compound  system  method  remark  dTS(H–C) of the bond formed in the reaction [angstrom]  dTS(Al–O) of the bond formed in the reaction [angstrom]  dTS(O–H) of the bond cleaved in the reaction [angstrom]  dTS(Al–C) of the bond cleaved in the reaction [angstrom]  lower bound for the imaginary normal-mode frequency of the first-order saddle point [cm-1]
amorphous SiO2 surface bearing 4.1 OH groups per nm²  reaction O-H* + AlMe2(OiPr) → O-AlMe(OiPr)* + CH4 (AlMe2(OiPr) = isopropoxodimethylaluminium), A = 1.45 nm² per cell  r²SCAN+rVV10  one patch of a glass that a learned potential made; the slab has a lower form  1.56  1.82  1.10  2.06  487